Calculated properties

Crystal	Case	Theory	Remark	Transition level above valence band of amorphous HfO2 (+1/-1) [eV]
N on O's site near the interface of amorphous HfO2 on amorphous SiO2	0.7 Å into the amorphous HfO2 from interface 1, at a site bonded to 1 Hf + 1 Si	HISS	one site in one model; the same calculation in HSE06 missed its lab check	2.15